According to GGA-PBEsol, wurtzite InSb (P63mc) (+2% (0001) biaxial strain) has a lowest optical phonon at the zone centre (negative if imaginary) of 27.94 cm⁻¹.